First-principles data

We ran r²SCAN on orthorhombic Pb4GaNbO8 in Cmmm (P = 2 GPa) (remark: doubtful) and found that its electron band mass is 0.36 m_0.
We ran HISS on Mg3Y2LuN3O3 in C2/m (on the lattice of Mg3LuSc2N3O3) and found that its calculated bandgap is 2.35 eV.
We ran r²SCAN on Ba4SnGe3O12 in P1 (-2% biaxial strain in the (001) plane) and found that its average of the two in-plane principal stresses (tension taken as positive) is -2.218 GPa.
When monoclinic Co3Pd8 in C2/m is calculated with SevenNet-l3i5 (machine-learned potential), the formation energy is 0.02 eV per atom.
We ran r²SCAN on Ti2Ir2Co2MgGa in P-4m2 and found that its near-Fermi-level density of states (DOS, window half-width ≈ 0.2 eV) is 0.321 states/eV per atom, its spin polarization near the Fermi level is 71.21 %, its GH is 82.82 GPa, its VRH-averaged elastic modulus E is 215.8 GPa, its C11 is 316.1 GPa and its C12 is 85.48 GPa.
When GaAl4NAs4 in Imm2 is calculated with PBEsol, the mean atomic volume is 20.0 Å3/atom.
When orthorhombic KBa2BiO5 in Immm (biaxial ε∥ = -1%, (010) plane) is calculated with PBEsol, the mean atomic volume is 18.3 Å3/atom.
When Mg2HgZnSeTe3 in Pmm2 is calculated with MN12-SX, the calculated bandgap is 1.77 eV.
We ran rev-vdW-DF2 on tetragonal CuAlOSe in P4/nmm (P = 2 GPa) and found that its mean atomic volume is 13.5 Å3/atom.
We ran PBEsol on hexagonal YAuPb in P6_3/mmc and found that its bulk modulus is 79 GPa.
When tetragonal HfCr4Ga3 in P4/mmm is calculated with PBEsol, the near-Fermi-level density of states (DOS, window half-width ≈ 0.2 eV) is 0.718 states/eV per atom, the spin polarization near the Fermi level is -16.62 %, the GH is 69.26 GPa, the VRH-averaged elastic modulus E is 177.2 GPa, the C11 is 196.4 GPa and the C12 is 126.7 GPa.
We ran SevenNet-l3i5 (machine-learned potential) on Ni3Sn-type Ti3In (-1% uniaxial deformation along [1-100]) and found that its mean atomic volume is 18.1 Å3/atom.
When cubic Nb4Mn4Ni4Tl3Ga in P-43m is calculated with MACE-MPA-0 (machine-learned potential) (remark: not the ground state), the mean atomic volume is 15.2 Å3/atom.
We ran mBEEF on Sr2Zn3Ga4Pb in P-4m2 and found that its near-Fermi-level density of states (DOS, window half-width ≈ 0.2 eV) is 0.328 states/eV per atom.
When orthorhombic Hg3MgS2Se2 in Cmm2 is calculated with PET-MAD-S 1.6 (machine-learned potential), the wavenumber of the lowest-lying optical phonon at the Brillouin zone centre (negative if imaginary) is 17.41 cm-1.
When hexagonal NiCo6Ge in P-6m2 (biaxial ε∥ = +1.5%, (0001) plane) is calculated with vdW-DF2, the magnetic moment per atom is 1.18 μB per atom.
When monoclinic CrPSe4 in C2/m is calculated with r²SCAN+rVV10, the magnetic moment per atom is 0.43 μB per atom.
We ran HSE06 on rhombohedral LaRu2FeO6 in R3 (under biaxial strain of +2.4% in the (0001) plane, other dimensions fixed) and found that its magnetic moment per atom is 0.70 μB per atom.
Measurements on TiIr3 (AuCu3 type, Pm-3m) at ambient pressure find a = 3.85 Å. When Cu3Au-type TiIr3 (P = 6 GPa) is calculated with r²SCAN, the cell parameter a is 3.828 angstrom, the calculated density is 18.49 g/cm^3, the avg. NN distance rNN is 2.707 angstrom, the shortest Ir–neighbor distance in the first coordination shell is 2.707 angstrom, the maximum distance from Ir to its first-shell neighbors is 2.707 angstrom and the change in cell volume is -1.789 %.
We ran r²SCAN+D3(BJ) on orthorhombic Freon 13 (CClF3) in Cmc2_1 (P = 4 GPa) and found that its mean atomic volume is 12.7 Å3/atom.
When MgRh2S4 in Fd-3m is calculated with HSE06, the calculated direct band gap is 2.244 eV.
We ran WC on tetragonal Ru5Au in P4/mmm and found that its calculated bandgap is 0.00 eV.
When orthorhombic Hg2Mg2STe3 in Pmmm is calculated with LDA, the near-Fermi-level density of states (DOS, window half-width ≈ 0.2 eV) is 0.262 states/eV per atom.
We ran PBEsol+D3(BJ) on monoclinic MgCu2SiTe3S in Pc and found that its mean atomic volume is 23.8 Å3/atom.
When RbCr5S8 in C2/m (+1.5% biaxial strain in the (001) plane, other dimensions held) is calculated with AM05, the magnetic moment per atom is 1.07 μB per atom.
We ran r²SCAN on Ag2Sb2SeS5 in Cm (at 6 GPa) and found that its maximum distance from Ag to its first-shell neighbors is 2.826 angstrom and its change in cell volume is -15.12 %.
When rhombohedral Na2ScInCl6 in R3 (R3 ordering, 25% unlike pairs) is calculated with SevenNet-0 (machine-learned potential), the mean atomic volume is 27.1 Å3/atom.
When RbBrF6 in R-3m is calculated with PBEsol, the calculated density is 3.352 g/cm^3 and the avg. NN distance rNN is 2.043 angstrom.
When tetragonal RbAlHf2O6 in P4/mmm is calculated with PBEsol, the cell parameter a is 5.908 angstrom, the c lattice constant is 4.052 angstrom, the calculated density is 6.639 g/cm^3 and the avg. NN distance rNN is 2.023 angstrom.
When MgSiO3 (orthopyroxene, Pbca) at ambient pressure is measured, the density is 3.198 g/cm³. When MgSiO3 post-perovskite in Cmcm (at 1.5 GPa) is calculated with HSE06, the cell parameter a is 2.674 angstrom, the unit-cell parameter b is 9.056 angstrom, the c lattice constant is 6.628 angstrom, the calculated density is 4.154 g/cm^3, the avg. NN distance rNN is 1.837 angstrom and the shortest O–neighbor distance in the first coordination shell is 1.783 angstrom.
When monoclinic Zn2In2As2SeS in Pm (sheared by +1.12% between the [100] and [010] axes) is calculated with PBEsol, the optical reflectivity at a wavelength of 589 nm is 33.83 %, the refractive index at a wavelength of 589 nm is 3.677, the extinction coefficient at 589 nm is 0.595, the refractive index at a wavelength of 193 nm is 1.593 and the extinction coefficient at 193 nm is 2.203.
We ran r²SCAN on monoclinic Mg2Cu2Ga3 in C2/m and found that its mean distance between the copper site and the 10 closest atoms is 2.645 angstrom.